Computed values

oxygen vacancy in amorphous indium–gallium–zinc oxide (In:Ga:Zn atomic ratio 1:1:4), sample #2, 156 atoms by r²SCAN + transition-state theory (remark: a learned potential made the glass; not checked against measurements; corrected for the glass's own relaxation) → log10 of the defect's diffusivity in cm²/s (charge +2, at 100 °C) -16.7, log10 of the defect's diffusivity in cm²/s (charge +2, at 200 °C) -13.0
H interstitial in amorphous In-Ga-O (In:Ga = 1:1), averaged across samples by HSE06 (relaxed in HSE06) + transition-state theory with r²SCAN prefactors (remark: a learned potential made the glass; the activation energy is too high, to judge by measurements) → log10 of the defect's diffusivity in cm²/s (charge +1, at 100 °C) -19.5, log10 of the defect's diffusivity in cm²/s (charge +1, at 200 °C) -15.6
interstitial H in amorphous In-Zn oxide (In:Zn = 2:1), mean over samples by DD-PBE0 + transition-state theory with r²SCAN prefactors (remark: a learned potential made the glass; the activation energy is too high, to judge by measurements) → log10 of the defect's diffusivity in cm²/s (charge +1, at 100 °C) -18.2, log10 of the defect's diffusivity in cm²/s (charge +1, at 200 °C) -14.6, log10 of the defect's diffusivity in cm²/s (charge +1, at 300 °C) -12.3
interstitial H in a non-crystalline In-Ga-Zn mixed oxide (In:Ga:Zn = 1:4:1 by moles of metal), sample #6, 174 atoms by DD-PBE0 + transition-state theory with r²SCAN prefactors (remark: a learned potential made the glass; the activation energy is too high, to judge by measurements) → log10 of the defect's diffusivity in cm²/s (at 100 °C, Fermi level at the conduction band minimum, with trapping at charge -1) -30.2, log10 of the defect's diffusivity in cm²/s (at 200 °C, Fermi level at the conduction band minimum, with trapping at charge -1) -24.0, log10 of the defect's diffusivity in cm²/s (at 300 °C, Fermi level at the conduction band minimum, with trapping at charge -1) -20.0, log10 of the defect's diffusivity in cm²/s (at 400 °C, Fermi level at the conduction band minimum, with trapping at charge -1) -17.2